[DD-PBE0 on HSE06 geometries] w-AlN, V_N-Ga_Al complex, charge +2, spin 1/2, about Cs symmetry, nucleus: Al with 4 N at 1.87 to 1.92 Å, 6.35 Å from the atom with the most spin, mean of 2 alike (remark: the sign means little, as η is near 1): quadrupole coupling eQVzz/h of ²⁷Al = 3.30 MHz
[HSE06] theta-Al2O3 (C2/m), V_Al-Mg_Al complex, charge -1, spin 3/2, on the Al site with 4 O at a mean 1.77 Å and the Al site with 6 O at a mean 1.93 Å, about Cs symmetry, nucleus: Al with 6 O at 1.82 to 1.95 Å, 4.78 Å from the atom with the most spin, mean of 2 alike (remark: the ground state is unsure): quadrupole coupling eQVzz/h of ²⁷Al = 5.06 MHz, field-gradient asymmetry η = 0.65, net spin on the atom (in its Voronoi cell) = -0.007 electrons, net s spin on the atom (in its PAW sphere) = -0.004 electrons, net p spin on the atom (in its PAW sphere) = -0.004 electrons, net d spin on the atom (in its PAW sphere) = 0.001 electrons